Simulation summary

r²SCAN predicts that the B-decorated Σ9 (221)[1-10] symmetric tilt grain boundary in fcc Ir (1.13 solute atoms per nm²) (remark: this method missed its lab check) has an impurity segregation energy at its preferred segregation site, relative to its preferred site in bulk iridium (negative if bound) of -1.74 eV.
transition-state theory on rev-vdW-DF2//r²SCAN+rVV10 gives the reaction O-H* + Ru(EtCp)(NC4H4) → O-Ru(EtCp)* + pyrrole (Ru(EtCp)(NC4H4) = (ethylcyclopentadienyl)(pyrrolyl)ruthenium) on methyl-functionalized amorphous SiO2 (model of SiOCH) with 2.8 Si-CH3/nm² and 1.4 OH/nm² (1.45 nm² cell, gas at 10 Pa) (remark: not checked against measurements; one patch of a glass that a learned potential made; the slab may have a lower form) an Arrhenius activation energy for product desorption into the gas phase at 250 °C of 1.07 eV and a log10 k_des (k_des in s⁻¹) for the gaseous product at 250 °C of 7.1.
DFT-LDA gives La-doped rutile TiO2 with 2 La replacing Ti and 1 O vacancy per 16 formula units (lowest arrangement found, stress-free, space group P1, the ideal rutile cell's axes a ≤ b, single domain at 0 K and fixed strain) (remark: the same calculation in r2SCAN+rVV10 missed its lab check; the rutile cell is partly reconstructed; the rutile cell can't hold a distortion that may lower it; the cell is polar, so this may be a frozen ferroelectric's response; undoped rutile TiO2 comes out much too soft) a c-axis large-signal dielectric constant κ for a ±1 MV/cm field swing of 107, a field-induced polarization at 1 MV/cm along c (stiffer field polarity) of 7.74 μC cm⁻², a dielectric energy density at 1 MV/cm along the stiffer of the ±c directions of 3.74 J/cm³, a field-induced polarization at 1 MV/cm along c (softer field polarity) of 10.96 μC cm⁻² and a stored energy density W at E = 1 MV/cm (E ∥ c, softer sense) of 5.99 J/cm³.
r²SCAN+rVV10 predicts that Mg and Si co-doped wurtzite GaN (8.33% and 8.33% of cation sites, respectively) ((0001) film at 0% biaxial strain, one quasi-random Ga40Mg4Si4N48 cell) has an average Bader charge of Ga of 1.66 e, an average Bader charge of Mg of 1.70 e, an average Bader charge of Si of 3.13 e and an average Bader charge of N of -1.79 e.